| formula | symmetry | case | theory | result |
|---|---|---|---|---|
| ZrAg2Ga | #225 | - | HSEsol | mean density of states in a window of roughly ±0.2 eV centred on E_F 0.272 states/eV per atom; average Fermi velocity 8.652 10⁵ m/s |
| Sr4As2ClBr | #2 | P2/m site ordering | CAM-B3LYP | calculated energy band gap 4.58 eV |